Calculations on arsenolite (As$_4$O$_6$) with HSE06 hybrid DFT yield a calculated energy gap of 5.38 eV. Measurements on As4O6 (Fd-3m) find a band gap of 4.0 eV (senarmontite type).

With HSE06 hybrid DFT, we obtain for Gd24BiGa7O48 (Cm) a calculated energy gap of 3.71 eV.

Calculations on MoHfSb$_4$ (Cm) with r2SCANh yield a calculated energy gap of 0.08 eV.

With r2SCAN meta-GGA, we obtain for TiMgTm$_2$O$_6$ (P2$_1$/c) (remark: 4f levels left out) a calculated energy gap of 3.76 eV.